Computed values

HfZr3Ni2Ge2Si2 (Cm), at 10 GPa
functional: r2SCAN
longest distance from Zr to its first shell of neighbours: 3.374 Å
change in volume: -5.399 %

HfTiZr2O2 (P1, #1), at 6 GPa
functional: r2SCAN
longest distance from Zr to its first shell of neighbours: 2.350 Å
change in volume: -3.132 %

HfZrTi2Te8 (P2/m), -2.25% uniaxial strain along [100]
functional: r2SCAN+D3(BJ)
longest distance from Zr to its first shell of neighbours: 2.877 Å
mean transverse strain: 0.500 %

ScZr2Au3Al3 (Amm2), +1% biaxial strain in the (001) plane
functional: r2SCAN
longest distance from Zr to its first shell of neighbours: 3.564 Å
strain normal to the (001) plane: -0.926 %

SnZrSe2Te2 (Cm, #8), -2.4% biaxial strain in the (100) plane
functional: r2SCAN+D3(BJ)
longest distance from Zr to its first shell of neighbours: 2.960 Å
strain normal to the (100) plane: 1.586 %

HfZr3S3Se5 (Cm, #8), at 4 GPa
functional: r2SCAN+D3(BJ)
longest distance from Zr to its first shell of neighbours: 2.669 Å
change in volume: -8.747 %

ZrHfSe2Te2 (P2/m, #10), +1.5% uniaxial strain along [100]
functional: r2SCAN+rVV10
longest distance from Zr to its first shell of neighbours: 2.901 Å
mean transverse strain: -0.132 %

Zr2TaNbGe2 (Immm, #71), -1.2% biaxial strain in the (001) plane
functional: r2SCAN
longest distance from Zr to its first shell of neighbours: 2.820 Å
strain normal to the (001) plane: 0.630 %

Zr2TiPtSe8 (P2/m, #10), at 3 GPa
functional: r2SCAN+D3(BJ)
longest distance from Zr to its first shell of neighbours: 2.671 Å
change in volume: -7.012 %

ZrS3 (Cmcm), +1.5% uniaxial strain along [001]
functional: HSE06+D3
longest distance from Zr to its first shell of neighbours: 2.710 Å
mean transverse strain: -0.373 %

Sr2Zr3O8 (C2/m, #12), at 8 GPa
functional: HSE06
longest distance from Zr to its first shell of neighbours: 2.197 Å
change in volume: -6.114 %

ZrTiTe4 (P2/m, #10), -2.4% biaxial strain in the (100) plane
functional: r2SCAN+D3(BJ)
longest distance from Zr to its first shell of neighbours: 2.865 Å
strain normal to the (100) plane: 1.738 %

Zr2NiS4 (Cm, #8), -4.5% uniaxial strain along [010]
functional: r2SCAN
longest distance from Zr to its first shell of neighbours: 3.022 Å
mean transverse strain: 1.098 %

NaLiMgZrSe4 (P2/m, #10), -1.5% uniaxial strain along [100]
functional: HSE06
longest distance from Zr to its first shell of neighbours: 2.725 Å
mean transverse strain: 0.349 %

ZrV2N (Cmmm, #65), at 5 GPa
functional: r2SCAN
longest distance from Zr to its first shell of neighbours: 2.271 Å
change in volume: -2.534 %

Zr2VN3 (Immm, #71), +0.5% uniaxial strain along [100]
functional: PBEsol
longest distance from Zr to its first shell of neighbours: 2.271 Å
mean transverse strain: -0.137 %

HfMoZr4N6 (Pm, #6), +2.4% uniaxial strain along [001]
functional: r2SCAN
longest distance from Zr to its first shell of neighbours: 2.368 Å
mean transverse strain: -0.722 %

Zr6CN5 (C2/m), -2% uniaxial strain along [010]
functional: r2SCAN
longest distance from Zr to its first shell of neighbours: 2.350 Å
mean transverse strain: 0.495 %

LaZrAgN (Cmcm, #63)
functional: r2SCAN
longest distance from Zr to its first shell of neighbours: 2.282 Å

ZrCoGe (Pnma, #62), +0.5% biaxial strain in the (001) plane
functional: r2SCAN
longest distance from Zr to its first shell of neighbours: 3.490 Å
strain normal to the (001) plane: -0.429 %

HfZrS3 (C2/m), +1.6% uniaxial strain along [100]
functional: r2SCAN
longest distance from Zr to its first shell of neighbours: 2.623 Å
mean transverse strain: -0.393 %

HfZr2PtAu2Al3 (Amm2, #38), -4.5% biaxial strain in the (001) plane
functional: r2SCAN
longest distance from Zr to its first shell of neighbours: 3.698 Å
strain normal to the (001) plane: 4.775 %

HfZr2O (C2, #5), at 9 GPa
functional: r2SCAN
longest distance from Zr to its first shell of neighbours: 2.251 Å
change in volume: -5.324 %

ZrPd2NiSi4 (Pm, #6), +2.25% biaxial strain in the (100) plane
functional: r2SCAN
longest distance from Zr to its first shell of neighbours: 3.268 Å
strain normal to the (100) plane: -2.784 %